First-principles data

compound, method, remark, result
gas-phase reaction [Ti(OiPr)4]2 → 2 Ti(OiPr)4, a collision-limit estimate on PBE0-D3(BJ), not checked against measurements; at the collision or kT/h limit, log10 of an upper bound on the high-pressure rate constant in s⁻¹ (200 °C) 13.0
gas-phase reaction [ZnH(NMe2)]2 → 2 ZnH(NMe2), a collision-limit estimate on CCSD(T)//PBE0-D3(BJ), not checked against measurements, log10 of an upper bound on the high-pressure rate constant in s⁻¹ (200 °C) 1.2; log10 of an upper bound on the high-pressure rate constant in s⁻¹ (300 °C) 4.3; log10 of an upper bound on the high-pressure rate constant in s⁻¹ (400 °C) 6.3
gas-phase reaction HfF4(OH2) → HfF4 + H2O, a collision-limit estimate on CCSD(T)//PBE0-D3(BJ), not checked against measurements, log10 of an upper bound on the high-pressure rate constant in s⁻¹ (200 °C) 8.2; log10 of an upper bound on the high-pressure rate constant in s⁻¹ (300 °C) 9.5; log10 of an upper bound on the high-pressure rate constant in s⁻¹ (400 °C) 10.4
the gas-phase reaction GeCl3(OiPr) → GeCl3 + OiPr, a collision-limit estimate on CCSD(T)//PBE0-D3(BJ), not checked against measurements, log10 of an upper bound on the high-pressure rate constant in s⁻¹ (200 °C) -22.3; log10 of an upper bound on the high-pressure rate constant in s⁻¹ (300 °C) -14.9; log10 of an upper bound on the high-pressure rate constant in s⁻¹ (400 °C) -9.7